Computed values

According to HSE06, Sc incorporated on the Zn sublattice in chalcopyrite ZnSnP2 (I-42d, No. 122) (1 in every 10 substituted) has a substitution energy of 0.0 eV.
At the LDA level, Sn substituting for Sb in Ti4AuSbN2 (P-6m2) (1 in 4) (remark: doubtful: it includes the strain energy of another functional's geometry) shows a substitution energy of -0.3 eV.
According to r2SCAN-L, In incorporated on the Zr sublattice in ZrSiC2 (P3m1, No. 156) (1 in every 9 substituted) has a substitution energy of 2.8 eV.
At the PBEsol level, P substituting for O (site 3 of 3) in K2LiBO3 (P1) (1 in 18) shows a substitution energy of 5.9 eV.
According to PBEsol, Co incorporated on the Mn sublattice in FrRbMnF5 (Pmmm, No. 47) (1 in every 4 substituted) has a substitution energy of 2.6 eV.
At the PBEsol level, P incorporated on the Sb sublattice in Ba6PtSb2 (P31m, No. 157) (1 in every 6 substituted) shows a substitution energy of 0.3 eV.
At the r2SCAN+rVV10 level, Cl substituting for O (1-fold site) in SrFeCr2O8 (P-3) (1 in 24) (remark: doubtful: it includes the strain energy of another functional's geometry) shows a substitution energy of 0.8 eV.
At the PET-OMat-S (machine-learned potential) level, Cd incorporated on the vanadium sublattice in Ca3VN3 (Cmcm, No. 63) (1 in every 4 substituted) shows a substitution energy of 3.9 eV.
At the revTPSS level, Se incorporated on the Cl sublattice in NaCl (Immm, No. 71) (1-in-16 doping, with +0.75% equibiaxial strain parallel to (110)) (remark: doubtful: it includes the strain energy of another functional's geometry) shows a substitution energy of 3.3 eV.
According to WC, Ca incorporated on the In sublattice in B2 PdIn (1 in every 16 substituted) (remark: doubtful: it includes the strain energy of another functional's geometry) has a substitution energy of -0.9 eV.
At the r2SCAN level, Se substituting for Zn in chalcopyrite ZnSnAs2 (I-42d) (1 in 10) (remark: doubtful) shows a substitution energy of 2.5 eV.
At the PBEsol level, Cd incorporated on the In sublattice (6-fold site) in inverse spinel MgIn2O4 (Imma, No. 74) (1 in every 8 substituted) shows a substitution energy of 3.0 eV.
According to r2SCAN+rVV10, P incorporated on the Se sublattice in MnAgIn2Se4 (I-42m, No. 121) (1 in every 16 substituted) (remark: doubtful: it includes the strain energy of another functional's geometry) has a substitution energy of 0.1 eV.
According to PBEsol, Hf incorporated on the Y sublattice in orthorhombic perovskite YGaO3 (1 in every 8 substituted) has a substitution energy of 2.6 eV.
According to MACE-MPA-0 (machine-learned potential), Pb incorporated on the Nb sublattice in Mg4ZrNb3N8 (R-3m, No. 166) (1 in every 6 substituted) has a substitution energy of 5.5 eV.
At the SevenNet-0 (machine-learned potential) level, Sn incorporated on the Pd sublattice (11-fold site) in Pd2Ge (P31m, No. 157) (1 in every 18 substituted) (remark: doubtful: it relaxed to a cell whose proportions differ from the given one's by over 8%) shows a substitution energy of 0.7 eV.